Computed values

intermetallic CrCo3Ir12 (P4/mmm) by r²SCAN => formation energy from the elements 0.0 eV atom⁻¹